Relaxed structures from a DFT study of one He atom in amorphous As2Se3

They can include metastable forms, forms that only their symmetry keeps from distorting, and reference structures, such as a clean host or a free molecule. Many lattices were held, and may come from another functional. Learned potentials proposed many of the starting structures, and made any amorphous part.

A cell of the film with one added He (42 As, 1 He and 63 Se atoms), relaxed in r2SCAN+rVV10:
106
Lattice="14.1079 -0.1771 -0.0477 -0.1862 14.6482 0.2747 -0.0532 0.2652 14.6009" pbc="T T T"
As 3.079 11.661 0.395
Se 4.698 9.884 0.641
As 9.698 6.218 0.773
As 10.692 12.57 0.847
Se 0.129 6.131 0.879
Se 2.367 6.879 1.095
Se 8.49 0.66 1.346
Se 2.588 0.464 1.413
As 12.362 0.782 1.442
As 4.687 1.703 1.398
Se 12.421 11.155 1.723
Se 6.37 6.406 1.899
Se 10.485 8.186 1.895
As 0.186 12.904 2.023
Se 3.986 3.945 2.054
Se 8.752 11.542 2.058
Se 5.5 13.244 2.176
Se 1.704 11.027 2.297
As 10.341 1.538 2.723
Se 13.553 2.454 2.711
As 7.006 8.438 3.033
As 7.725 13.621 3.174
As 12.127 7.363 3.523
As 7.655 5.16 3.602
Se 11.13 5.172 3.65
Se 4.837 9.434 3.751
As 1.058 1.241 3.926
As 4.169 13.404 4.186
Se 4.266 1.213 4.335
Se -0.073 13.653 4.32
Se 10.289 14.399 4.542
Se 3.132 6.778 4.555
As 6.574 1.747 5.045
As 1.86 4.738 4.965
Se 7.581 7.146 4.981
Se 6.128 4.131 5.17
Se -0.134 10.442 5.204
Se 11.042 8.589 5.307
As 12.178 4.402 5.706
Se 0.001 6.041 5.899
Se 5.823 12.89 5.858
Se 9.466 2.604 6.01
Se 5.232 9.302 6.044
As 2.147 10.678 5.998
Se 0.138 1.806 6.129
As 13.083 8.617 6.642
As 10.883 0.827 6.776
As 3.807 7.445 6.786
Se 3.061 4.093 6.92
Se 10.918 5.698 7.33
Se 8.75 10.638 7.292
Se 6.285 1.445 7.436
As 2.135 1.898 7.442
As 11.021 11.514 7.393
As 4.483 14.32 7.377
Se 1.665 12.546 7.506
Se 2.087 8.96 7.677
As 9.644 3.813 8.151
Se 9.024 14.175 8.226
Se 6.577 8.257 8.593
Se 12.193 9.806 8.574
As 8.98 8.684 8.669
As 13.661 4.065 8.847
Se 11.27 2.291 8.998
Se 0.993 6.233 9.35
Se 1.083 2.426 9.514
He 7.017 11.358 9.538
As 2.79 11.95 9.545
As 10.511 12.733 9.466
Se 4.853 13.279 9.5
Se 12.604 13.966 9.472
Se 6.198 4.391 10.348
Se 3.875 7.247 10.346
Se 9.341 5.985 10.669
Se 1.739 13.792 10.712
Se 6.826 1.051 10.856
As 6.114 8.03 10.928
Se 8.966 9.711 10.884
Se 12.759 4.329 11.072
As 13.704 12.602 11.116
As 8.848 2.267 11.417
As 4.093 5.059 11.37
As 7.789 13.643 11.646
As 0.614 5.882 11.676
Se 5.377 10.19 11.723
Se 13.817 7.907 11.92
As 10.124 7.879 12.025
As 7.507 5.396 12.145
Se 9.826 0.228 12.275
As 13.17 1.317 12.261
Se 1.183 2.466 12.961
As 3.73 9.11 13.183
Se 1.889 10.691 13.227
Se 13.282 13.657 13.294
Se 8.272 3.495 13.448
As 2.571 0.62 13.544
Se 4.548 1.987 13.52
Se 4.963 5.812 13.51
Se 9.981 11.575 13.474
Se 6.556 13.254 13.729
Se 8.453 7.885 13.773
Se 11.54 5.891 13.973
Se 11.812 2.258 14.053
As 12.95 7.864 14.163
As 7.681 11.242 14.349
As 2.942 5.052 14.653

A cell of the film with one added He (42 As, 1 He and 63 Se atoms), relaxed in r2SCAN+rVV10:
106
Lattice="14.1079 -0.1771 -0.0477 -0.1862 14.6482 0.2747 -0.0532 0.2652 14.6009" pbc="T T T"
As 3.011 11.69 0.432
Se 4.68 9.961 0.721
As 10.604 12.57 0.841
As 9.652 6.174 0.883
Se 0.118 6.194 0.989
Se 2.353 6.967 1.09
Se 8.488 0.679 1.321
Se 2.542 0.469 1.443
As 12.33 0.755 1.502
As 4.614 1.763 1.465
Se 12.338 11.169 1.74
Se 6.319 6.395 2.011
Se 10.399 8.173 1.977
Se 8.653 11.541 2.001
Se 3.868 3.989 2.105
As 0.1 12.922 2.053
Se 5.446 13.336 2.147
Se 1.631 11.048 2.324
As 10.309 1.569 2.739
Se 13.524 2.451 2.741
As 6.97 8.433 3.124
As 7.678 13.649 3.135
As 12.036 7.415 3.635
As 7.611 5.159 3.716
Se 11.104 5.202 3.773
Se 4.808 9.46 3.822
As 1.02 1.235 3.961
As 4.125 13.451 4.171
Se 4.229 1.234 4.419
Se -0.142 13.657 4.357
Se 3.144 6.778 4.604
Se 10.201 14.474 4.605
He 9.368 11.426 4.817
As 1.851 4.755 5.032
As 6.556 1.727 5.088
Se 7.51 7.149 5.09
Se 13.874 10.282 5.249
Se 6.085 4.106 5.267
Se 10.934 8.625 5.427
As 12.207 4.456 5.809
Se 5.844 12.883 5.757
Se 0.021 6.101 5.959
As 2.08 10.628 6.017
Se 9.468 2.665 6.094
Se 5.191 9.342 6.117
Se 0.137 1.831 6.169
As 12.986 8.628 6.73
As 10.915 0.899 6.815
As 3.799 7.451 6.835
Se 3.037 4.11 6.997
As 4.593 14.155 7.432
Se 6.359 1.334 7.477
As 2.153 1.884 7.464
Se 10.969 5.739 7.451
As 10.95 11.537 7.526
Se 1.708 12.486 7.559
Se 2.029 8.917 7.701
Se 8.599 10.845 7.701
As 9.678 3.858 8.241
Se 9.106 14.215 8.31
Se 6.531 8.287 8.69
Se 12.11 9.799 8.677
As 8.93 8.734 8.77
As 13.727 4.048 8.931
Se 11.31 2.322 9.057
Se 5.129 12.721 9.299
Se 1.038 6.223 9.476
Se 12.738 14.049 9.464
Se 1.154 2.395 9.574
As 2.867 11.816 9.556
As 10.634 12.825 9.581
Se 6.128 4.409 10.344
Se 3.846 7.31 10.451
Se 9.337 6.017 10.706
Se 1.977 13.801 10.666
Se 6.579 0.891 10.806
As 6.103 8.05 11.02
Se 8.94 9.704 10.994
Se 12.768 4.306 11.128
As -0.2 12.826 11.081
As 8.626 2.145 11.213
As 4.061 5.099 11.431
As 7.622 13.539 11.594
As 0.588 5.889 11.789
Se 5.421 10.234 11.797
Se 13.734 7.892 11.995
Se 9.699 0.172 12.093
As 7.494 5.345 12.127
As 10.063 7.872 12.154
As 13.178 1.277 12.283
Se 1.155 2.482 13.011
Se 13.378 13.604 13.235
Se 8.284 3.372 13.283
As 3.764 9.147 13.262
Se 1.884 10.676 13.253
Se 9.929 11.561 13.466
As 2.572 0.649 13.57
Se 4.53 2.043 13.587
Se 4.973 5.803 13.575
Se 6.49 13.257 13.732
Se 8.374 7.806 13.881
Se 11.749 2.128 14.065
Se 11.508 5.841 14.103
As 12.868 7.85 14.237
As 7.605 11.222 14.31
As 2.902 5.115 14.672

A cell of the film with one added He (42 As, 1 He and 63 Se atoms), relaxed in r2SCAN+rVV10:
106
Lattice="14.5359 -0.3876 0.4641 -0.3827 14.5631 0.4318 0.491 0.4593 14.5734" pbc="T T T"
Se 4.556 5.973 0.414
As 11.501 2.156 0.512
As 1.585 10.452 0.481
Se 1.319 1.654 0.651
As 2.357 14.257 0.83
As 7.255 1.154 1.218
Se 1.53 8.123 1.172
As 6.458 12.078 1.528
Se 8.724 12.939 1.492
Se 11.362 6.763 1.649
Se 5.883 2.952 2.068
As 5.864 8.606 2.076
As 12.717 8.68 2.333
Se 3.043 11.13 2.333
As 12.918 5.038 2.375
As 9.193 3.781 2.508
Se 1.865 4.879 2.51
Se 10.828 10.21 2.546
Se 7.641 7.033 2.57
Se 5.448 13.999 2.633
As 2.122 2.422 2.772
As 4.191 5.516 2.756
As 12.576 11.934 2.789
Se 8.755 1.468 3.092
Se 11.443 3.405 3.378
Se 6.607 10.517 3.394
Se 4.129 7.808 3.581
Se 11.558 13.864 3.742
Se 0.094 2.197 4.04
As 1.271 10.886 3.959
Se 0.695 13.193 4.487
Se 13.353 8.274 4.624
As 6.977 6.476 4.839
As 0.976 4.003 5.436
Se 8.746 4.953 5.447
As 11.353 7.141 5.376
Se 8.076 8.469 5.67
Se 9.29 11.422 5.672
As 4.862 12.47 5.729
Se 2.673 10.27 5.841
Se 6.781 13.97 5.84
Se 3.105 2.902 5.986
Se 12.426 5.069 6.072
As 12.105 13.901 6.108
Se 10.246 0.183 6.18
Se 1.103 6.996 6.465
As 11.527 11.513 6.542
As 1.225 13.592 6.778
Se 4.533 6.058 7.007
Se 3.554 14.068 7.004
Se 10.485 2.306 7.119
As 7.864 12.439 7.348
Se 5.886 11.014 7.409
Se 11.178 8.097 7.585
Se 8.328 5.456 7.704
As 1.637 11.351 7.708
As 8.774 7.866 7.876
Se 14.097 9.777 7.869
Se 14.419 3.236 8.01
As 13.696 5.548 8.047
Se 5.504 2.394 8.075
As 2.537 6.542 8.306
As 3.185 3.122 8.395
As 5.678 7.385 8.674
Se 3.588 8.69 8.889
Se 11.228 12.071 8.855
Se 1.761 1.218 9.112
As 10.403 1.96 9.527
Se 7.082 14.341 9.612
Se 11.355 4.167 9.82
As 12.766 10.374 9.766
As 7.874 10.856 10.139
As 6.408 1.702 10.188
Se 5.443 5.52 10.178
Se 8.403 3.099 10.303
Se 0.388 4.619 10.812
He 12.158 7.327 11.047
As 1.729 9.458 10.996
Se 14.262 11.894 10.965
As 1.035 2.31 11.187
Se 9.826 10.104 11.355
Se 8.804 6.58 11.521
Se 6.41 9.427 11.493
Se 3.233 11.336 11.55
As 7.127 12.897 11.518
As 3.925 0.623 11.651
Se 3.277 2.98 11.751
As 12.581 4.241 11.944
Se 12.437 13.067 11.88
Se 2.76 7.621 12.095
As 6.525 6.169 12.216
Se 9.169 13.806 12.387
Se 12.222 2.015 12.716
As 8.388 8.663 12.69
Se 6.719 3.894 12.951
Se 14.564 9.199 13.275
Se 1.669 14.209 13.352
Se 4.043 10.748 13.636
Se 5.258 0.672 13.688
As 0.999 7.623 13.787
As 12.011 11.781 13.904
As 9.484 12.096 14.038
As 5.018 4 14.674
Se 10.113 4.096 14.715
Se 13.819 4.194 14.948
Se 12.891 13.554 15.246

A cell of the film with one added He (42 As, 1 He and 63 Se atoms), relaxed in r2SCAN+rVV10:
106
Lattice="14.5359 -0.3876 0.4641 -0.3827 14.5631 0.4318 0.491 0.4593 14.5734" pbc="T T T"
Se 4.549 5.963 0.429
As 11.5 2.171 0.505
As 1.621 10.483 0.496
Se 1.301 1.659 0.657
As 2.335 14.257 0.853
As 7.264 1.15 1.228
Se 1.55 8.151 1.176
As 6.466 12.068 1.529
Se 8.728 12.934 1.47
Se 11.343 6.753 1.676
Se 5.887 2.943 2.083
As 5.868 8.596 2.086
As 12.705 8.67 2.337
As 12.918 5.035 2.376
Se 3.09 11.132 2.355
As 9.201 3.777 2.525
Se 1.856 4.881 2.524
Se 10.82 10.203 2.533
Se 7.633 7.014 2.586
Se 5.462 13.99 2.639
As 2.12 2.422 2.774
As 4.185 5.509 2.771
As 12.564 11.931 2.787
Se 8.763 1.461 3.102
Se 11.455 3.389 3.376
Se 6.641 10.503 3.391
Se 4.129 7.803 3.593
Se 11.538 13.846 3.759
Se 0.099 2.182 4.05
As 1.298 10.86 3.951
Se 0.67 13.153 4.464
Se 13.346 8.285 4.632
As 6.968 6.463 4.857
As 0.962 4.001 5.44
As 11.349 7.145 5.387
Se 8.742 4.945 5.455
Se 8.064 8.457 5.691
Se 9.301 11.384 5.713
As 4.883 12.453 5.702
Se 6.801 13.946 5.832
Se 2.68 10.263 5.852
Se 3.105 2.928 5.99
Se 12.417 5.065 6.07
As 12.112 13.889 6.117
Se 10.249 0.15 6.204
Se 1.092 6.978 6.48
As 11.542 11.501 6.564
As 1.231 13.601 6.738
Se 3.559 14.096 6.906
Se 4.526 6.059 7.027
Se 10.439 2.294 7.107
Se 5.872 11.011 7.415
As 7.859 12.421 7.37
Se 11.183 8.09 7.601
Se 8.33 5.44 7.716
As 1.659 11.377 7.706
As 8.777 7.851 7.892
Se 14.128 9.774 7.905
Se 14.397 3.211 8.003
Se 5.498 2.406 8.076
As 13.679 5.524 8.055
As 2.529 6.542 8.323
As 3.181 3.122 8.401
As 5.668 7.38 8.702
Se 3.581 8.696 8.892
Se 11.25 12.068 8.875
Se 1.765 1.207 9.105
As 10.39 1.958 9.515
Se 7.034 14.325 9.615
Se 11.341 4.168 9.803
As 12.792 10.379 9.795
As 7.808 10.845 10.141
As 6.389 1.701 10.19
Se 5.409 5.518 10.205
Se 8.392 3.083 10.314
Se 0.386 4.602 10.805
As 1.761 9.521 11.004
Se 14.28 11.925 10.971
As 1.02 2.289 11.178
Se 9.798 10.101 11.293
Se 8.785 6.559 11.505
Se 6.401 9.407 11.544
As 7.092 12.89 11.526
Se 3.304 11.364 11.563
As 3.913 0.606 11.674
Se 3.256 2.961 11.765
As 12.575 4.243 11.921
He 11.9 7.568 11.926
Se 12.454 13.094 11.884
Se 2.736 7.648 12.091
As 6.516 6.159 12.232
Se 9.152 13.791 12.363
Se 12.193 2.028 12.708
As 8.415 8.651 12.679
Se 6.713 3.881 12.96
Se 14.618 9.317 13.302
Se 1.657 14.193 13.374
Se 5.239 0.669 13.713
Se 4.081 10.762 13.658
As 0.982 7.695 13.791
As 12.012 11.794 13.895
As 9.482 12.088 14.018
As 5.018 3.989 14.69
Se 10.103 4.106 14.728
Se 13.812 4.213 14.933
Se 12.866 13.565 15.254

A cell of the film with one added He (42 As, 1 He and 63 Se atoms), relaxed in r2SCAN+rVV10:
106
Lattice="14.5359 -0.3876 0.4641 -0.3827 14.5631 0.4318 0.491 0.4593 14.5734" pbc="T T T"
As 11.475 2.164 0.448
Se 4.599 5.977 0.362
As 1.472 10.407 0.42
Se 1.283 1.765 0.633
As 2.264 14.327 0.848
Se 1.484 8.083 1.121
As 7.256 1.143 1.188
Se 8.79 12.946 1.442
As 6.51 12.098 1.488
Se 11.375 6.793 1.571
Se 5.87 2.939 2.02
As 5.9 8.65 2.021
Se 2.922 11.155 2.244
As 12.922 5.06 2.29
As 12.737 8.707 2.268
As 9.19 3.796 2.467
Se 1.868 4.983 2.518
Se 7.723 7.128 2.527
Se 10.867 10.254 2.54
As 2.104 2.532 2.742
As 4.213 5.549 2.702
As 12.655 11.939 2.727
Se 5.551 13.962 2.684
Se 8.75 1.486 3.058
Se 11.454 3.426 3.307
Se 6.476 10.576 3.388
Se 4.169 7.844 3.511
Se 11.702 13.898 3.692
As 1.339 11.172 4.057
Se 14.597 1.949 4.456
Se 13.421 8.277 4.532
Se 1.554 13.521 4.615
As 7.029 6.527 4.768
He 6.14 3.139 5.223
As 11.4 7.172 5.309
Se 8.856 5.06 5.353
As 1.106 3.902 5.532
Se 9.166 11.643 5.606
Se 8 8.533 5.721
Se 2.741 10.219 5.81
Se 10.326 0.235 6.028
Se 12.481 5.104 5.995
As 12.173 13.868 6.076
Se 2.941 2.398 6.164
As 4.795 12.698 6.248
Se 6.663 14.254 6.228
As 11.421 11.509 6.435
Se 1.106 7.015 6.493
Se 4.495 5.957 6.944
Se 10.54 2.332 7.029
As 1.191 13.483 6.988
Se 11.15 8.073 7.544
As 7.981 12.657 7.461
Se 8.354 5.404 7.618
Se 6.036 11.145 7.643
Se 13.938 9.701 7.655
As 1.548 11.131 7.664
As 8.758 7.816 7.874
Se 14.372 3.228 8.004
As 13.688 5.559 8.018
Se 3.384 13.702 7.973
Se 5.411 2.259 8.24
As 2.563 6.525 8.301
As 3.093 2.994 8.498
As 5.72 7.273 8.57
Se 3.684 8.648 8.84
Se 11.18 12.009 8.774
Se 1.615 1.197 9.397
As 10.489 1.909 9.421
As 12.704 10.272 9.619
Se 11.304 4.154 9.736
Se 6.425 14.019 9.9
Se 5.517 5.425 10.098
As 7.876 10.876 10.194
Se 8.437 2.907 10.267
As 6.342 1.638 10.365
Se 0.296 4.728 10.789
Se 14.264 11.76 10.823
As 1.757 9.386 10.935
As 0.955 2.471 11.388
Se 6.395 9.318 11.358
Se 9.842 10.046 11.373
Se 8.842 6.551 11.518
Se 3.152 11.34 11.531
As 3.859 0.787 11.693
Se 3.231 3.161 11.79
As 7.112 12.719 11.798
Se 12.545 13.041 11.794
As 12.482 4.302 11.896
As 6.545 6.126 12.145
Se 2.851 7.598 12.063
Se 9.183 13.821 12.3
Se 12.156 2.059 12.636
As 8.35 8.625 12.655
Se 6.764 3.877 12.93
Se 14.542 9.039 13.163
Se 1.603 14.32 13.348
Se 3.959 10.745 13.615
Se 5.183 0.746 13.744
As 1.055 7.521 13.711
As 12.088 11.799 13.831
As 9.566 12.13 13.972
As 5.028 3.993 14.62
Se 10.074 4.087 14.671
Se 13.767 4.229 14.84
Se 12.944 13.577 15.196

A cell of the film with one added He (42 As, 1 He and 63 Se atoms), relaxed in r2SCAN+rVV10:
106
Lattice="14.5359 -0.3876 0.4641 -0.3827 14.5631 0.4318 0.491 0.4593 14.5734" pbc="T T T"
Se 4.525 5.954 0.424
As 11.486 2.161 0.498
As 1.615 10.422 0.515
Se 1.333 1.649 0.694
As 2.365 14.253 0.877
As 7.262 1.16 1.219
Se 1.506 8.093 1.21
As 6.484 12.071 1.471
Se 8.738 12.952 1.452
Se 11.363 6.751 1.649
As 5.878 8.565 2.035
Se 5.876 2.939 2.078
As 12.702 8.678 2.337
As 12.924 5.029 2.368
Se 3.065 11.117 2.359
As 9.207 3.781 2.526
Se 10.791 10.185 2.523
Se 1.863 4.863 2.556
Se 7.636 6.984 2.563
Se 5.466 13.975 2.61
As 2.139 2.409 2.819
As 4.189 5.507 2.771
As 12.522 11.918 2.804
Se 8.762 1.463 3.091
Se 6.692 10.479 3.304
Se 11.458 3.391 3.378
Se 4.141 7.81 3.567
Se 11.487 13.833 3.771
As 1.27 10.821 3.954
Se 0.108 2.165 4.079
Se 0.522 13.079 4.434
Se 13.328 8.281 4.634
As 6.953 6.454 4.835
As 11.331 7.144 5.382
As 0.939 4.011 5.457
Se 8.726 4.943 5.454
As 4.925 12.393 5.556
Se 8.034 8.461 5.67
Se 9.283 11.352 5.745
Se 6.821 13.918 5.724
Se 2.686 10.306 5.853
Se 3.106 2.989 6.008
Se 12.405 5.071 6.08
As 12.081 13.886 6.124
Se 10.231 0.179 6.214
Se 1.08 7.004 6.483
Se 3.597 14.203 6.48
As 11.52 11.501 6.589
As 1.279 13.685 6.612
Se 4.532 6.076 7.034
Se 10.467 2.313 7.126
As 7.822 12.448 7.35
Se 5.826 11.064 7.415
Se 11.173 8.104 7.586
Se 8.322 5.466 7.711
As 1.702 11.494 7.681
As 8.764 7.876 7.872
Se 14.175 9.895 7.868
Se 14.387 3.239 8.029
Se 5.47 2.33 8.079
As 13.665 5.551 8.062
As 2.519 6.545 8.318
As 3.187 3.124 8.428
As 5.659 7.41 8.706
Se 3.556 8.695 8.919
Se 11.243 12.076 8.904
Se 1.743 1.222 9.096
As 10.383 1.996 9.54
He 4.046 13.363 9.496
Se 7.219 14.411 9.582
Se 11.342 4.21 9.813
As 12.815 10.389 9.775
As 7.89 10.849 10.115
As 6.431 1.696 10.187
Se 5.429 5.539 10.205
Se 8.385 3.143 10.297
Se 0.386 4.611 10.815
As 1.718 9.438 11.037
Se 14.298 11.909 10.984
As 1.012 2.294 11.179
Se 9.852 10.102 11.314
Se 8.802 6.59 11.519
Se 6.442 9.463 11.534
As 7.154 12.918 11.452
Se 3.238 11.291 11.615
As 3.905 0.614 11.692
Se 3.249 2.967 11.77
As 12.575 4.273 11.931
Se 12.518 13.133 11.901
Se 2.729 7.588 12.127
As 6.528 6.181 12.237
Se 9.191 13.795 12.355
Se 12.181 2.048 12.695
As 8.432 8.678 12.693
Se 6.715 3.898 12.955
Se 14.541 9.189 13.31
Se 1.663 14.203 13.404
Se 5.253 0.674 13.71
Se 4.07 10.68 13.684
As 0.967 7.611 13.82
As 12.045 11.814 13.892
As 9.513 12.095 14.01
As 5.012 3.981 14.679
Se 10.106 4.117 14.729
Se 13.814 4.186 14.938
Se 12.869 13.575 15.28

A cell of the film with one added He (42 As, 1 He and 63 Se atoms), relaxed in r2SCAN+rVV10:
106
Lattice="14.5359 -0.3876 0.4641 -0.3827 14.5631 0.4318 0.491 0.4593 14.5734" pbc="T T T"
Se 4.599 5.957 0.408
As 1.603 10.454 0.5
As 11.483 2.214 0.593
Se 1.313 1.669 0.653
As 2.351 14.271 0.853
As 7.304 1.174 1.224
Se 1.547 8.122 1.188
Se 8.757 12.949 1.433
As 6.497 12.076 1.469
Se 11.352 6.725 1.779
As 5.911 8.581 2.048
Se 5.895 2.933 2.083
Se 3.072 11.139 2.338
As 12.727 8.66 2.363
Se 1.884 4.9 2.498
As 12.941 5.017 2.478
Se 10.842 10.202 2.506
Se 7.664 6.996 2.584
Se 5.494 13.991 2.589
As 9.233 3.766 2.709
As 2.116 2.44 2.773
As 4.215 5.515 2.752
As 12.587 11.925 2.757
Se 8.772 1.422 3.133
Se 6.661 10.513 3.334
Se 11.502 3.349 3.494
Se 4.16 7.815 3.552
Se 11.562 13.838 3.732
Se 0.078 2.228 4.029
As 1.295 10.863 3.953
Se 0.641 13.151 4.457
Se 13.353 8.347 4.673
As 7 6.505 4.871
As 0.931 4.064 5.413
As 11.352 7.214 5.422
Se 8.76 4.998 5.553
Se 8.101 8.532 5.61
Se 9.314 11.427 5.678
As 4.902 12.457 5.669
Se 2.697 10.292 5.847
Se 6.805 13.97 5.832
Se 3.063 2.978 5.963
Se 12.408 5.136 6.13
As 12.135 13.876 6.092
Se 10.291 0.191 6.154
Se 1.108 7.031 6.473
As 11.555 11.495 6.548
As 1.24 13.62 6.716
Se 3.567 14.123 6.83
Se 4.535 6.095 7.006
Se 10.659 2.288 7.116
Se 5.887 11.027 7.399
As 7.876 12.438 7.351
Se 11.182 8.186 7.621
As 1.676 11.406 7.702
Se 8.336 5.631 7.782
As 8.768 8.042 7.854
Se 14.149 9.796 7.901
Se 5.408 2.404 8.024
Se 14.421 3.287 8.01
As 13.714 5.602 8.084
As 2.541 6.564 8.313
As 3.104 3.127 8.376
As 5.675 7.395 8.698
Se 3.58 8.706 8.915
Se 11.266 12.087 8.855
Se 1.704 1.202 9.081
As 10.356 1.961 9.51
Se 6.951 14.288 9.598
Se 11.354 4.147 9.813
As 12.797 10.394 9.782
Se 8.28 3.136 9.975
As 6.33 1.701 10.115
As 7.779 10.876 10.141
Se 5.405 5.524 10.193
Se 0.374 4.59 10.831
As 1.722 9.462 11.017
Se 14.301 11.92 10.958
As 1.002 2.265 11.174
Se 9.785 10.119 11.268
Se 8.791 6.597 11.438
Se 6.376 9.414 11.517
As 7.075 12.908 11.546
Se 3.238 11.332 11.573
As 3.905 0.598 11.668
Se 3.237 2.947 11.745
As 12.577 4.245 11.947
Se 12.508 13.141 11.861
Se 2.747 7.62 12.11
As 6.54 6.142 12.21
Se 9.165 13.808 12.308
He 9.686 3.734 12.353
As 8.398 8.662 12.642
Se 12.202 2.049 12.803
Se 6.706 3.853 12.907
Se 14.559 9.213 13.303
Se 1.661 14.191 13.386
Se 5.25 0.67 13.693
Se 4.055 10.739 13.655
As 0.993 7.634 13.809
As 12.045 11.831 13.856
As 9.515 12.117 13.973
As 5.052 3.983 14.673
Se 10.13 4.246 14.933
Se 13.819 4.213 15.02
Se 12.886 13.588 15.241

A cell of the film with one added He (42 As, 1 He and 63 Se atoms), relaxed in r2SCAN+rVV10:
106
Lattice="14.5359 -0.3876 0.4641 -0.3827 14.5631 0.4318 0.491 0.4593 14.5734" pbc="T T T"
Se 4.525 5.942 0.434
As 11.487 2.125 0.526
As 1.552 10.413 0.497
Se 1.311 1.63 0.676
As 2.348 14.233 0.857
As 7.24 1.129 1.238
Se 1.485 8.079 1.179
As 6.435 12.049 1.538
Se 8.7 12.909 1.501
Se 11.353 6.742 1.638
Se 5.857 2.922 2.084
As 5.84 8.573 2.084
As 12.692 8.663 2.344
Se 3.01 11.093 2.344
As 12.902 5.017 2.378
As 9.178 3.762 2.514
Se 1.842 4.845 2.538
Se 7.619 7.006 2.584
Se 10.79 10.177 2.554
Se 5.435 13.97 2.651
As 2.113 2.391 2.801
As 4.167 5.484 2.776
As 12.532 11.906 2.81
Se 8.734 1.452 3.113
Se 11.426 3.386 3.385
Se 6.581 10.486 3.401
Se 4.1 7.78 3.587
Se 11.51 13.833 3.762
As 1.242 10.846 3.974
Se 0.089 2.157 4.074
Se 0.641 13.15 4.477
Se 13.324 8.254 4.636
As 6.948 6.45 4.851
As 11.327 7.116 5.384
As 0.946 3.992 5.45
Se 8.717 4.928 5.456
Se 8.036 8.446 5.692
Se 9.262 11.381 5.721
As 4.851 12.456 5.72
Se 2.655 10.259 5.855
Se 6.768 13.95 5.855
Se 3.104 2.945 5.996
Se 12.401 5.045 6.085
As 12.079 13.878 6.122
Se 10.22 0.144 6.215
Se 1.082 6.97 6.485
As 11.505 11.493 6.57
As 1.198 13.589 6.754
Se 3.524 14.093 6.928
Se 4.524 6.047 7.04
Se 10.43 2.283 7.122
Se 5.84 11.012 7.433
As 7.828 12.418 7.382
Se 11.156 8.08 7.588
Se 8.309 5.429 7.716
As 1.628 11.361 7.713
As 8.755 7.839 7.891
Se 14.096 9.765 7.9
Se 14.391 3.213 8.023
Se 5.496 2.388 8.082
As 13.666 5.523 8.065
As 2.517 6.522 8.327
As 3.184 3.117 8.41
As 5.657 7.383 8.709
Se 3.558 8.676 8.91
Se 11.224 12.063 8.882
Se 1.763 1.203 9.103
As 10.38 1.942 9.53
Se 7.038 14.324 9.635
Se 11.342 4.145 9.827
As 12.762 10.368 9.794
As 6.385 1.7 10.203
Se 5.431 5.518 10.215
As 7.809 10.848 10.163
Se 8.389 3.08 10.325
Se 0.376 4.591 10.824
He 12.304 7.229 10.873
As 1.704 9.432 11.009
Se 14.257 11.89 10.987
As 1.02 2.279 11.181
Se 9.794 10.102 11.329
Se 8.799 6.575 11.549
Se 6.388 9.407 11.549
As 7.087 12.89 11.548
Se 3.217 11.3 11.579
As 3.91 0.594 11.676
Se 3.257 2.95 11.764
Se 12.436 13.067 11.902
As 12.567 4.213 11.954
Se 2.72 7.586 12.103
As 6.522 6.163 12.25
Se 9.144 13.786 12.395
Se 12.205 1.99 12.727
As 8.395 8.665 12.71
Se 6.718 3.883 12.971
Se 14.521 9.168 13.277
Se 1.656 14.183 13.38
Se 5.244 0.654 13.709
Se 4.017 10.705 13.667
As 0.952 7.59 13.788
As 11.993 11.767 13.913
As 9.466 12.076 14.042
As 5.002 3.971 14.682
Se 10.098 4.062 14.723
Se 13.805 4.162 14.958
Se 12.861 13.533 15.271
